Computed values

Crystal, Symmetry, Case, Method, Remark, Formation energy [eV]
NiFe3Si4, "R3, rhombohedral", "neutral nickel-on-iron antisite, 32-atom supercell, referenced to the pure elements", DFT-PBEsol, -, -0.1
AuCa2O2Br, "R-3m, rhombohedral", "neutral gold-on-bromine antisite, 24-atom supercell, referenced to the pure elements", DFT (LDA), doubtful: it includes the strain energy of another functional's geometry, 3.7
Al5N4P, I-4m2, "neutral P vacancy, 50-atom cell, from the pure elements", DFT-r2SCAN, -, -0.5
ZrCuCsSe3, "Cmcm, orthorhombic", "neutral zirconium-on-copper antisite, 36-atom supercell, referenced to the pure elements", DFT-PBEsol, -, -0.4